HSE run on Sc2O3 (R-3c), (01-12) surface, ending in O over Sc, from the bulk band edges finished: electron affinity = 0.63 eV